Computed values

crystal & system & theory & remark & initial-state O 1s binding energy relative to the average for oxygen in the defect-free film [eV] & initial-state contribution to the O 1s binding energy shift, referenced to the same atom with no defect present [eV] \\
\hline
amorphous InGaZnO4 (cooled at 3 K/ps) & O atom (bonded to 1 Ga and 2 Zn; 3.61 Å from the defect) at an O vacancy (charge +2; the missing O was bonded to 3 In and 1 Zn; nearest metals In at 2.2 Å, In at 2.3 Å, In at 2.6 Å, Zn at 2.7 Å and Ga at 3.1 Å) & r²SCAN & not checked against measurements; a learned potential made the glass; without the cell's charged background, about 0.2 eV higher per unit of positive charge; with the core hole its sign may differ & -0.23 & 0.07 \\